We ran DFT-PBEsol on ZrCuSn (P63mc) ((0001)-plane biaxial strain: +1%) and found that its theoretical band-gap energy is 0.0 eV.
When Ga2CS (I-42d) is calculated with OFR2, the theoretical band-gap energy is 1.8 eV.